| Formula | Case | Method | Remark | Result |
|---|---|---|---|---|
| polar o-phase (Pca21) Hf0.5Zr0.5O2 (101) film with 8 layers of metal ions and vacuum on both sides | polar c axis, layer-by-layer Hf/Zr ordering, 3 adsorbed H2O per face per 37 Å² surface unit cell | r2SCAN+rVV10 | not checked against measurements; it may have no barrier to the lower form; only metastable | mean bond length of OH bound to 3 cations (at the polarization's positive face) 2.28 Å; mean Bader charge of OH bound to 3 cations (at the polarization's positive face) -0.69 e; mean bond length of H2O bound to 1 cation (at the polarization's positive face) 2.32 Å; mean Bader charge of H2O bound to 1 cation (at the polarization's positive face) -0.01 e |
| nonpolar o-phase (Pbcn) ZrO2 (101) film with 8 layers of metal ions and vacuum on both sides | indexed with a = 5.0 Å, b = 5.6 Å, c = 5.2 Å, coverage of 3 H2O per 41 Å² on each surface | r2SCAN+rVV10 | not checked against measurements; the Pbcn crystal isn't quite a minimum | mean bond length of OH bound to 3 cations (at the surface) 2.31 Å; mean Bader charge of OH bound to 3 cations (at the surface) -0.70 e; mean bond length of H2O bound to 1 cation (at the surface) 2.39 Å; mean Bader charge of H2O bound to 1 cation (at the surface) 0.00 e |
| polar o-phase (Pca21) HfO2 (110) film with 8 layers of metal ions and vacuum on both sides | bulk P along [001], HCl surface density of 3 per 36 Å² on each of the two faces | r2SCAN+rVV10 | not checked against measurements; some molecules are loosely bound and turn easily; sensitive to the arrangement of H | mean bond length of OH bound to 3 cations (at the face with the higher vacuum level) 2.24 Å; mean Bader charge of OH bound to 3 cations (at the face with the higher vacuum level) -0.68 e; mean bond length of H2O bound to 1 cation (at the face with the higher vacuum level) 2.16 Å; mean Bader charge of H2O bound to 1 cation (at the face with the higher vacuum level) -0.01 e |